Within PBEsol, PtAl₃ intermetallic (C2/m) is found to have an average volume per atom of 15 Å³ per atom.
Within PBEsol, KYSn2O6 (I-42m) is found to have an average volume per atom of 13 Å³ per atom.